DFT results

Within DFT (r2SCAN), a freestanding 1.47-nm-thick (100)-oriented thin film of Al1 Cu3 (Pmmn) (7-layer slab, cell setting with a shorter than b) is found to have an electronic density of states at the Fermi energy, N(E_F) of 0.331 states/(eV atom).

Within LDA on PBEsol geometries, disorder due to antisite defects in CaSi (calcium monosilicide) (Cmcm) (chemical long-range order 0.75 on a scale from 0 for random to 1 for ordered) (remark: the lattice partly rebuilt itself on relaxing; a cell changed shape, which a film might not allow) is found to have an electronic density of states at the Fermi energy, N(E_F) of 0.39 states/(eV atom) and an energy per atom relative to the perfect crystal of 0.204 eV/atom.

Within r2SCAN on PBEsol geometries, Ni₇₂Al₁₈N₁₀ in amorphous form (quenched melt, initial moments set parallel) (remark: this functional tends to overestimate metals' moments; a learned potential made the glass) is found to have a D(E_F) of 0.72 states/(eV atom).

Random substitution of copper by manganese in Cu (copper) (Fm3̄m) (2.9 defects per 100 lattice sites, initialized ferromagnetically) was studied in r2SCAN on PBEsol geometries (remark: from only two cells; this functional tends to overestimate metals' moments), where its electronic density of states at the Fermi energy, N(E_F) equals 0.30 states/(eV atom).

Within DFT (r2SCAN), a freestanding NW (wire axis ∥ [21̄1̄0], D = 1.15 nm) of Al3 Ni2 (P3̄m1) (wire stoichiometry Al₁₉Ni₁₂, 31 atoms in the 1D unit cell) is found to have an electronic density of states at the Fermi energy, N(E_F) of 0.233 states/(eV atom).

Random substitution of silicon by gallium in NiSi (nickel monosilicide) (Pnma) (6% of Si sites, equivalent to 3.1 per 100 total lattice sites) was studied in r2SCAN on PBEsol geometries, where its electronic density of states at the Fermi energy, N(E_F) equals 0.25 states/(eV atom).

Within DFT-PBEsol, amorphous Ru36Si54O10 (melt-quenched) (remark: its elements have begun to separate, so it may depend on the cell's size; a learned potential made the glass) is found to have a D(E_F) of 0.28 states/(eV atom).

Ti₇₂Al₁₈N₁₀ in amorphous form (liquid-quenched) was studied in LDA on PBEsol geometries (remark: one sample is partly crystalline; a learned potential made the glass), where its D(E_F) equals 1.1 states/(eV atom).

Within DFT-PBEsol, Ti₃₆Si₅₄C₁₀ in amorphous form (liquid-quenched) (remark: some light atoms bonded to each other; a learned potential made the glass) is found to have a D(E_F) of 0.51 states/(eV atom).

A freestanding NW (wire axis ∥ [21̄1̄0], D = 1.2 nm) of Al3 Pd2 (P3̄m1) (wire stoichiometry Al₁₈Pd₁₂, 30 atoms in the 1D unit cell) was studied in PBEsol on rescaled r2SCAN geometries, where its electronic density of states at the Fermi energy, N(E_F) equals 0.355 states/(eV atom).

Within r2SCAN on PBEsol geometries, random substitution of zirconium by tungsten in ZrN (zirconium(III) nitride) (Fm3̄m) (6% of Zr sites, equivalent to 2.9 per 100 total lattice sites) is found to have an electronic density of states at the Fermi energy, N(E_F) of 0.31 states/(eV atom).

Within r2SCAN on PBEsol geometries, random vacancies on the Ti sublattice of Ti₅Si₃ (pentatitanium trisilicide) (P6₃/mcm) (10% Ti-site defects, equivalent to 6.2 in every 100 lattice sites, spins initialized ferromagnetically) (remark: this functional tends to overestimate metals' moments; relaxed without spin) is found to have an electronic density of states at the Fermi energy, N(E_F) of 0.54 states/(eV atom).